compound; symmetry; method; remark; theoretical onset energy in excess of the band gap Eg [eV]; threshold energy for direct absorption of 10 per micrometer [eV]; absorption coefficient at 589 nm from direct transitions [per μm]; ideal PCE at 0.5 μm absorber thickness (direct transitions only) [%]
CuK5TeS2; P4/mmm, No. 123; r²SCAN+rVV10 shifted to the HSE06 gap; -; 0.72; 4.01; 0.00; 3.2
CuTl2PSe4; I-4, No. 82; r²SCAN+rVV10 shifted to the HSE06 gap; -; 0.23; 2.21; 6.0; 23.5
AcNd2Tl3Te6; C2/m, No. 12; r²SCAN+rVV10 shifted to the HSE06 gap; 4f levels left out; 1.11; 2.86; 0.011; 7.2
YTm2HoN4; P2/m, No. 10; r²SCAN shifted to the HSE06 gap; 4f levels left out; 0.41; 1.55; 19; 21.3
rhombohedral perovskite CsGeI3; -; r²SCAN+rVV10 shifted to the HSE06 gap; -; 0.11; 2.00; 13; 29.3
RuInSr2O6; P21/c, No. 14; r²SCAN shifted to the HSE06 gap; -; 0.27; 3.08; 0.00; 5.7
BiCa2K2P; P4mm, No. 99; r²SCAN shifted to the HSE06 gap + SOC; -; 0.29; 2.33; 5.4; 25.9
SrNiC2; Amm2; r²SCAN shifted to the HSE06 gap; -; 0.61; 1.96; 25; 12.9
CrAsS4; C2/m, No. 12; r²SCAN+rVV10 shifted to the HSE06 gap; -; 0.09; 1.59; 33; 18.9
AcTlI; P-3m1, No. 164; r²SCAN+rVV10 shifted to the HSE06 gap; -; 0.55; 1.59; 60; 13.4
LaTlI; P-3m1, No. 164; r²SCAN+rVV10 shifted to the HSE06 gap; -; 0.76; 1.58; 61; 8.2
SnPuBr6; C2/m, No. 12; r²SCAN+rVV10 shifted to the HSE06 gap; -; 0.10; 0.62; 6.1; 13.9